First-principles data

compound & space group & system & experimental value & theory & remark & result \\
\hline
hexagonal diamond Sn & P63/mmc & (0001) surface, 11.4 Å film, hydrogen-capped & - & DFT-PBEsol & - & work function 4.45 eV \\
elemental iron (Fe) & Fm$\bar{3}$m & (001) face, film thickness 5.1 Å & - & DFT-PBEsol & doubtful & density of states within about 0.2 eV of the Fermi level 2.676 states/eV per atom \\
Sb2STe2 & R3m & sheet, 2 layers & - & PET-MAD-S 1.6+D3(BJ) (machine-learned potential) & - & cleavage energy 0.42 J/m2 \\
ZB gallium(III) arsenide(110) surface & - & film thickness 10.1 Å & electron affinity 4.07 eV (single crystal, (110) face, photoelectric threshold minus gap) & PW91 & - & electron affinity 4.02 eV \\
ScLiSn & F$\bar{4}$3m & lead at the lithium position (PbLi), site fraction 1/8 & - & DFT-PBEsol & - & density of states within about 0.4 eV of the Fermi level 0.367 states/eV per atom \\
Hf$_2$ZrCN$_2$ & P3m1 & neutral zirconium-site vacancy (VZr), 24-atom simulation cell & - & DFT-PBEsol & - & density of states within about 0.4 eV of the Fermi level 0.159 states/eV per atom \\
Mo$_3$Se$_4$ & R$\bar{3}$m & - & - & optB88-vdW & - & density of states within about 0.2 eV of the Fermi level 0.627 states/eV per atom \\
lead zirconate titanate 50/50 (Pb$_2$ZrTiO$_6$) & P4mm & bismuth at the titanium position (BiTi), site fraction 1/4 & - & DFT-PBEsol & doubtful: it includes the strain energy of another functional's geometry & substitution energy 7.62 eV \\